Simulation summary

According to r2SCAN+rVV10, Ho1 La1 S4 Tl2 in #10 has a distance to the next valence band of 0.61 eV.
At the DFT-r2SCAN level, potassium chlorite (KClO2) in #63 shows a distance to the next valence band of 0.32 eV.
At the r2SCAN+rVV10 level, Rb2Na3Br5 in C2/m shows a distance to the next valence band of 0.09 eV.
According to DFT-r2SCAN, Ir1 S1 Sb1 in #14 has a distance to the next valence band of 0.47 eV.
At the DFT-r2SCAN level, P6 Pr1 Si2 in #36 shows a distance to the next valence band of 0.16 eV.
At the r2SCAN+rVV10 level, vacancy-ordered double perovskite rubidium hexabromoplatinate(IV) shows a distance to the next valence band of 0.00 eV.
According to r2SCAN+rVV10, Li1 Pm1 Te2 in #166 has a distance to the next valence band of 0.07 eV.
According to r2SCAN+rVV10, AlSiPo in R-3m has a distance to the next valence band of 0.57 eV.
According to DFT-r2SCAN, apatite-type strontium vanadate fluoride has a distance to the next valence band of 0.00 eV.
At the DFT-r2SCAN level, Cu4 In1 La1 in #216 shows a distance to the next valence band of 1.46 eV.
According to r2SCAN+rVV10, C7H11NOS in P-1 has a distance to the next valence band of 0.33 eV.
According to DFT-r2SCAN, Ba2SrCaO4 in P2/m has a distance to the next valence band of 0.01 eV.
According to r2SCAN+rVV10, Cs6CdS4 in P63mc has a distance to the next valence band of 0.00 eV.
At the DFT-r2SCAN level, lithium boronitride (Li3BN2) in #141 shows a distance to the next valence band of 0.00 eV.
At the DFT-r2SCAN level, Cl2 Fr1 K1 O8 in #166 shows a distance to the next valence band of 0.00 eV.
At the r2SCAN+rVV10 level, Fr4 Po1 Se1 in #123 shows a distance to the next valence band of 0.00 eV.
According to r2SCAN+rVV10, C12H12O4 in #4 has a distance to the next valence band of 0.33 eV.
At the DFT-r2SCAN level, lanthanum yttriate (LaYO3) in #5 shows a distance to the next valence band of 0.02 eV.
According to DFT-r2SCAN, F6 Hg1 Na1 Tl1 in #102 has a distance to the next valence band of 0.00 eV.
According to DFT-r2SCAN, Ag1 Cu1 Li2 S2 in #72 has a distance to the next valence band of 0.28 eV.
At the DFT-r2SCAN level, Ca3 N6 Sn1 Zr2 in #12 shows a distance to the next valence band of 0.00 eV.
At the DFT-r2SCAN level, C4 Mg3 O12 Sn1 in #155 shows a distance to the next valence band of 0.82 eV.
At the DFT-r2SCAN level, CdAl2GeO6 in C2/c shows a distance to the next valence band of 0.00 eV.
At the r2SCAN+rVV10 level, Ba2 Cd2 O2 S1 Te1 in #156 shows a distance to the next valence band of 0.00 eV.